At the PBEsol level, neutral V_Pt (5-fold site) in Ca₂Pt₃AgGe₄ [P4̄m2, No. 115] (supercell size: 30 atoms, reference: pure elements) shows a defect formation energy of 1.98 eV.
According to r²SCAN+SOC, a (010)-oriented surface of Cu₂SnS₃ [Imm2, No. 44] (11.4 Å thick film) has an electron affinity of 4.69 eV.
According to LDA, a two-dimensional crystal of TaMoS₄ [Pc, No. 7] (2 monolayers) has an electronic DOS in a window of about ±0.2 eV centered on the Fermi energy of 0.459 states/eV per atom.
According to HSEsol, MoInO₄ [P2₁/c, No. 14] has a net magnetic moment μ of 0.17 μB per atom.
At the r²SCAN level, a neutral Pd vacancy in BaPd4SnP2 [P4/mmm] (32-atom cell) shows a maximum host-atom displacement of 0.235 Å.
At the PET-OMat-S (machine-learned potential) level, the (001) surface of Ca2BN2Cl [Pnma] (9.0 Å film) shows a specific surface energy of 1.51 J m⁻².
At the r²SCAN level, a (101)-oriented surface of Mg₂Pd [I4/mcm, No. 140] (8.4 Å thick film) shows an average nearest-neighbour interatomic distance of 2.651 Å, a film thickness t from the outermost nuclear positions of 6.816 Å and a shortest interatomic contact of 2.613 Å.
At the SevenNet-l3i5 (machine-learned potential) level, Ga_Zn in HfCu₄Zn₄ [I4/mmm, No. 139] (1 in every 12 substituted) shows a substitutional energy of -0.11 eV.
At the r²SCAN level, a (110)-oriented surface of ScPtNiSn [F4̄3m, No. 216] (6.8 Å thick film) shows an average nearest-neighbour interatomic distance of 2.663 Å, a film thickness t from the outermost nuclear positions of 4.728 Å and a shortest interatomic contact of 2.537 Å.
According to HSE03, a neutral Co vacancy in RhCoP [P4/nmm] (24-atom cell) has an electronic DOS in a window of about ±0.4 eV centered on the Fermi energy of 0.571 states/eV per atom.
According to BEEF-vdW, a (112̄0)-oriented surface of NaCuBrI [P3m1, No. 156] (10.8 Å thick film) (remark: doubtful: it includes the strain energy of another functional's geometry) has a specific surface energy of 0.14 J m⁻².
At the r²SCAN level, ordered K₀.₅Rb₂.₅AuBr₂ [C2/m, No. 12] (remark: doubtful) shows a hole conductivity effective mass (directional harmonic mean) of 2.612 mₑ.